First-principles data

We ran DFT-PBEsol on the band of the symmetric Si-C stretch of CH3 bonded to Si (mixed with the symmetric Si-O stretch of O bonded to two Si; one mode per cell) at the reacting site before the step O-SiMe3* + WF6 → O-WF5* + SiMe3F (earlier: SiMe3(NMe2) binds at O-H and loses NMe2 as HNMe2) on alpha-cristobalite SiO2 (101) surface carrying 4.9 × 10¹⁴ single silanols/cm² (A_cell = 1.6 nm²) and found that its mean bond distance of the stretching bonds is 1.864 Å.
When the band of the antisymmetric La-O stretch of O bonded to three La and Si (mixed with the skeletal bend at Si bonded to three C and O; skeletal bend at La bonded to six O; one mode per cell) at the reacting site after the step O-H* + SiMe3(NMe2) → O-SiMe3* + HNMe2 on hydroxylated hexagonal La2O3(0001), with 10.0 OH per nm² (1.2 nm² cell) is calculated with DFT-PBEsol (remark: one of several forms of this termination; the product may have lower forms), the mean bond distance of the stretching bonds is 2.905 Å.
We ran rev-vdW-DF2 on the band of the O-H stretch of OH bonded to two Hf (the higher in wavenumber of 2 such; one mode per cell) at the reacting site before the step O-H* + O-HfCl3* → (O)2HfCl2* + HCl (earlier: HfCl4 binds at O-H and loses Cl as HCl) on amorphous HfO2 with a surface OH density of 6.7 nm⁻² (A_cell = 1.2 nm²) (remark: one small patch, and a learned potential made the glass) and found that its mean bond distance of the stretching bonds is 0.973 Å.
When the band of the Si-Cl stretch of Cl bonded to Si (one mode per cell) at the reacting site before the step Cl* + H* → HCl(g) (with one atom from each of two neighbouring top atoms that aren't dimerised (SiH-Cl and SiH-H); each site atom also has an outer H) on Si(001)-2×1 with adsorbed H on all spectator sites (A_cell = 2.4 nm²) is calculated with rev-vdW-DF2, the mean bond distance of the stretching bonds is 2.090 Å.
When the band of the N-C stretch of CH2 bonded to C and N (mixed with the C-C stretch of CH3 bonded to C; rock of CH3 bonded to C; the lower in wavenumber of 2 such; one mode per cell) at the reacting site before the step N-Hf(NH2)(NEtMe)2* + NH3 → N-Hf(NH2)2(NEtMe)* + HNEtMe (earlier: Hf(NEtMe)4 binds at N-H and loses NEtMe as HNEtMe, then NH3 replaces the grafted group's NEtMe with NH2, releasing HNEtMe) on β-Si3N4(0001) functionalized with NH2 at 6.0/nm² and NH at 6.0/nm² (A_cell = 1.5 nm²) is calculated with rev-vdW-DF2, the mean bond distance of the stretching bonds is 1.456 Å.
When the band of the O-H stretch of hydrogen-bonded OH bonded to two Al and Ti (the higher in wavenumber of 2 such; one mode per cell) at the reacting site after the step O-SiMe3* + TiCl4 → O-TiCl3* + SiMe3Cl (earlier: SiMe3(NMe2) binds at O-H and loses NMe2 as HNMe2) on hydroxylated α-Al2O3(0001) surface with 15.3 bridging OH groups per nm² (A_cell = 1.4 nm²) is calculated with r2SCAN+rVV10 (remark: the product may have lower forms), the mean bond distance of the stretching bonds is 0.975 Å, the longitudinal Cartesian force constant between the bonded atoms is 42.1 eV/Å² and the H···O hydrogen-bond length is 1.90 Å.
We ran DFT-PBEsol on the band of the C-H stretch of CH3 bonded to N (the lower in wavenumber of 2 such; one mode per cell) at the reacting site after the step SiMe3(NMe2) → SiMe3* + NMe2* on clean p(2×2)-reconstructed Ge(100) surface with asymmetric dimers (A_cell = 1.3 nm²) (remark: the product may have lower forms) and found that its mean bond distance of the stretching bonds is 1.117 Å.
When the band of the O-H stretch of hydrogen-bonded OH bonded to Ga and In (one mode per cell) at the reacting site before the step O-H* + O-SiMe2(NMe2)* → (O)2SiMe2* + HNMe2 (earlier: SiMe2(NMe2)2 binds at O-H and loses NMe2 as HNMe2) on amorphous InGaZnO4 with a surface OH density of 6.9 nm⁻² (A_cell = 1.2 nm²) is calculated with rev-vdW-DF2 (remark: one small patch, and a learned potential made the glass), the mean bond distance of the stretching bonds is 1.045 Å.